## HfSi [Cmmm, No. 65], with the lattice vectors of TiSi
r2SCAN results
density of states within about 0.2 eV of the Fermi level: 0.296 states/eV per atom
mean Fermi velocity: 7.309 10⁵ m/s

## ZnGa₂S₄ [I-42m, No. 121]
LDA results
remark: doubtful: it includes the strain energy of another functional's geometry
energy relative to the I-4 structure: 5.66 meV/atom

## Ag₂CoMnO₄ [I-4m2, No. 119]
PET-OMat-S (machine-learned potential) results
bulk modulus: 130 GPa

## LiLaHfTiO₆ [F-43m, No. 216]
HSE06 results
theoretical band gap: 3.94 eV

## ordered W₀.₅Mo₀.₅Se₂, sheet, in-plane strain: +2%, biaxial
MACE-MPA-0 (machine-learned potential) results
energy relative to the unstrained cell: 11.54 meV/atom
mean in-plane stress, positive in tension: 2.730 N/m

## ordered Nb₀.₇₅Ta₀.₂₅Co₃ [R-3m, No. 166]
LDA results
formation energy: -0.29 eV/atom

## Ag₂PbPBr [Cmmm, No. 65], with the lattice vectors of K₂PbPBr
r2SCAN results
remark: doubtful
density of states within about 0.2 eV of the Fermi level: 0.412 states/eV per atom

## CdSn₃O₄ [P4mm, No. 99]
optB88-vdW results
volume: 18.9 Å³/atom